Calculated properties

Compound  Symmetry  System  Theory  Remark  Result
Ti (titanium)  P6_3/mmc  N_i migration, highest-energy TS for 3D migration, N neighbors: 5 Ti  r2SCAN  -  net Bader charge of nitrogen -1.78 e; QTAIM atomic basin volume of N 12.3 Å^3
bare wurtzite ZnO(10-10)  -  N atom (in C9H17N2Zr; bonded to 2 C and Zr, and to Zn of the surface; one of 2 alike) of the adsorbed product of the step ZrCp(NMe2)3 → Zr(C5H5)(NMe2)2* + NMe2*, coverage 0.75 per nm²  r2SCAN on r2SCAN+rVV10 geometries  the product may have lower forms  Bader atomic charge q(N) in the electronic ground state -1.26 e; final-state Bader charge of N, including the core-hole charge -1.20 e; ΔN_Bader of the adsorbate (core-hole state minus ground state, overestimates charge transfer) 0.28
clean (111) surface of palladium  -  N atom (bonded to 2 C and Hf, and to Pd of the surface; one of 2 alike) of intact adsorbed Hf(NMe2)4, coverage 0.95 × 10¹⁴ cm⁻²  r2SCAN on r2SCAN+rVV10 geometries  -  Bader atomic charge q(N) in the electronic ground state -1.13 e; final-state Bader charge of N, including the core-hole charge -1.16 e; ΔN_Bader of the adsorbate (core-hole state minus ground state, overestimates charge transfer) 0.71
a-HfO2 with OH coverage of 6.7 nm⁻²  -  N atom (in C7H12HfNO; bonded to 2 C and Hf) of the adsorbed product of the step O-Hf(C5H5)(NMe2)2* + H2O → O-Hf(C5H5)(NMe2)(OH)* + HNMe2 (earlier: HfCp(NMe2)3 binds at O-H and loses NMe2 as HNMe2), coverage 0.84 × 10¹⁴ cm⁻²  r2SCAN on r2SCAN+rVV10 geometries  one small patch, and a learned potential made the glass; the product may have lower forms  Bader atomic charge q(N) in the electronic ground state -1.26 e; final-state Bader charge of N, including the core-hole charge -1.19 e; ΔN_Bader of the adsorbate (core-hole state minus ground state, overestimates charge transfer) 0.16
h-BN  P63/mmc  B on N's site next to O on N's site, at the measured lattice, charge -1, atom: N with 3 B at 1.42 to 1.53 Å, 2.8 Å from the defect  r2SCAN  -  ground-state q_Bader(N) -2.21 e; shift in the QTAIM atomic charge of N from its value in the defect-free crystal 0.01 e
Mo3Si  Pm-3n  N trapped at a vacancy of Mo, N next to 1 Si and 3 Mo  r2SCAN  -  net Bader charge of nitrogen -1.69 e; QTAIM atomic basin volume of N 11.3 Å^3
hexagonal gallium(III) nitride  -  hydrogen-beryllium pair (H_i–Be_Ga), q = 0  r2SCAN  -  N Bader charge (one atom, 3.8 Å from the defect center) -1.61 e
metal-insulator-metal stack (amorphous HfO2, TaN(001) electrodes, O excess of 4.8 atoms/nm²)  -  N atom (bonded to 5 Ta at 2.02 to 2.32 Å; 2.3 Å from the defect's centre; 1.4 Å into the electrode from the electrode's outer plane) at interstitial O (3.2 Å into the electrode from the electrode's outer plane) in a stack  r2SCAN  one small model of the interface; the stack has a lower, rebuilt form; includes a wider rearrangement of the stack  net atomic charge of N from Bader analysis of the ground state -1.66 e